Simulation summary

Crystal	Space group	Case	Method	Unit-cell edge length a [Å]	Lattice constant c [Å]	Mean dopant–neighbour distance over the 6 closest atoms [Å]	ΔV$_{atom}$/V$_{atom}$ [%]
NiAs-type TiSe	P6$_3$/mmc	vanadium substituting for Ti, 1 in 18	DFT-r2SCAN	3.426	6.716	2.567	-0.483